Simulation summary

When Ni2TiSi2 in I4/mmm, No. 139 is calculated with LDA, the density of states within about 0.4 eV of the Fermi level is 0.689 states/eV per atom.
We ran r²SCAN on InMn3Cr2 in P4/mmm, No. 123 and found that its density of states within about 0.4 eV of the Fermi level is 0.790 states/eV per atom.
We ran BLYP on Sn2Nb3Hf3 in R32, No. 155 ((1+1) SL) and found that its density of states within about 0.4 eV of the Fermi level is 1.287 states/eV per atom.
We ran GGA-PBEsol on CrVB2 in Amm2, No. 38 ((3+3) SL) and found that its density of states within about 0.4 eV of the Fermi level is 0.525 states/eV per atom.
When CdRu2Y3 in P4/mmm, No. 123 is calculated with SCAN (remark: doubtful: the average over energy may be far from the value at the Fermi level itself, and can even change the other way), the density of states within about 0.4 eV of the Fermi level is 0.560 states/eV per atom.
When Au in Im-3m is calculated with r²SCAN, the density of states within about 0.4 eV of the Fermi level is 0.268 states/eV per atom.
We ran GGA-PBEsol on CrInFCl2 in P4/mmm, No. 123 and found that its density of states within about 0.4 eV of the Fermi level is 0.171 states/eV per atom, its spin polarisation near the Fermi level is 98.81 %, its shear modulus (Hill average) is 22.87 GPa, its Young's modulus (Hill average) is 60.05 GPa, its elastic constant C11 is 83.98 GPa and its elastic constant C12 is 28.47 GPa.
We ran HSE on Al2InGd in P4/mmm, No. 123 and found that its density of states within about 0.4 eV of the Fermi level is 0.320 states/eV per atom, its spin polarisation near the Fermi level is -10.39 % and its largest spin moment on one atom is 7.146 μB.
When CoVGe2 in P4/nmm, No. 129 is calculated with HISS, the density of states within about 0.4 eV of the Fermi level is 0.310 states/eV per atom.
When In8TeSeS2 in Pmm2, No. 25 ((2+2) SL) is calculated with r²SCAN (remark: doubtful), the density of states within about 0.4 eV of the Fermi level is 0.252 states/eV per atom.
When Y4N in C2/c, No. 15 is calculated with r²SCAN, the density of states within about 0.4 eV of the Fermi level is 1.064 states/eV per atom.
We ran HSE on AlB2-type molybdenum diboride and found that its density of states within about 0.4 eV of the Fermi level is 0.395 states/eV per atom.
We ran GGA-PBEsol on Sn2Cd2Ir in P4/nbm, No. 125 ((2+2) SL) and found that its density of states within about 0.4 eV of the Fermi level is 0.512 states/eV per atom.
When TiZrHf2Si4 in Pm, No. 6 is calculated with r²SCAN, the density of states within about 0.4 eV of the Fermi level is 0.299 states/eV per atom.
We ran GGA-PBEsol on full-Heusler Co2TiSi and found that its density of states within about 0.4 eV of the Fermi level is 0.590 states/eV per atom, its spin polarisation near the Fermi level is -4.04 % and its largest spin moment on one atom is 0.989 μB.
We ran AM05 on V6GaIr in Pm-3 (1 + 1 superlattice) and found that its density of states within about 0.4 eV of the Fermi level is 0.983 states/eV per atom.
When GaAlIn2N3As in P3m1, No. 156 ((1+1) SL) is calculated with LDA, the density of states within about 0.4 eV of the Fermi level is 0.079 states/eV per atom.
We ran r²SCAN on IrCoLiSi in R-3m, No. 166 ((2+2) SL) and found that its density of states within about 0.4 eV of the Fermi level is 0.399 states/eV per atom, its shear modulus (Hill average) is 128.9 GPa, its Young's modulus (Hill average) is 322.9 GPa, its Poisson's ratio (Hill average) is 0.252, its longitudinal speed of sound in a polycrystal is 6.015 km/s and its transverse speed of sound in a polycrystal is 3.463 km/s.
We ran r2SCAN+rVV10 on LaNiSnN in P4/nmm and found that its density of states within about 0.4 eV of the Fermi level is 0.390 states/eV per atom.
We ran SCAN on Mn2WCrTi2 in P4mm, No. 99 ((1+1) SL) and found that its density of states within about 0.4 eV of the Fermi level is 0.572 states/eV per atom.
We ran LDA on Ti2Si in P4/nmm and found that its density of states within about 0.4 eV of the Fermi level is 0.844 states/eV per atom.
When Cu2SnIn in P-6m2, No. 187 ((1+1) SL) is calculated with GGA-PBEsol, the density of states within about 0.4 eV of the Fermi level is 0.343 states/eV per atom, the shear modulus (Hill average) is 33.55 GPa, the Young's modulus (Hill average) is 89.72 GPa, the highest zone-centre vibration of the computed cell is 229.1 cm⁻¹, the Poisson's ratio (Hill average) is 0.337 and the longitudinal speed of sound in a polycrystal is 4.067 km/s.
When InCdPt10 in Cmmm, No. 65 ((2+2) SL) is calculated with r²SCAN (remark: doubtful: the average over energy may be far from the value at the Fermi level itself, and can even change the other way), the density of states within about 0.4 eV of the Fermi level is 0.806 states/eV per atom.
When BaSb2 in P21/m, No. 11 is calculated with LDA, the density of states within about 0.4 eV of the Fermi level is 0.242 states/eV per atom.
We ran optB88-vdW on CuNiZn2Ge in P2/m (1 + 1 superlattice) and found that its density of states within about 0.4 eV of the Fermi level is 0.279 states/eV per atom.
We ran r²SCAN on CrB-type vanadium monoboride and found that its density of states within about 0.4 eV of the Fermi level is 0.303 states/eV per atom.
We ran r²SCAN on NiCoPdPt3Ge6 in Pm, No. 6 and found that its density of states within about 0.4 eV of the Fermi level is 0.205 states/eV per atom.
When Hf6CN in P312, No. 149 is calculated with MS-B86bl, the density of states within about 0.4 eV of the Fermi level is 0.673 states/eV per atom.
When Ga2ZnCo4Fe in P4/mmm, No. 123 is calculated with HISS, the density of states within about 0.4 eV of the Fermi level is 0.338 states/eV per atom, the spin polarisation near the Fermi level is -39.55 % and the largest spin moment on one atom is 3.113 μB.
When SnAlAg2Co4 in P4/mmm, No. 123 ((2+2) SL) is calculated with r²SCAN (remark: doubtful: it relaxed to a cell whose proportions differ from the given one's by over 8%), the density of states within about 0.4 eV of the Fermi level is 0.579 states/eV per atom, the spin polarisation near the Fermi level is -39.76 %, the largest spin moment on one atom is 1.581 μB and the orbital moment of the most magnetic element is 0.081 μB.
We ran rev-vdW-DF2 on 1T-niobium(IV) telluride and found that its density of states within about 0.4 eV of the Fermi level is 0.619 states/eV per atom.
When Mo2NbZrSi2 in Pmn21, No. 31 is calculated with r2SCAN+D3(BJ)-ATM, the density of states within about 0.4 eV of the Fermi level is 0.555 states/eV per atom.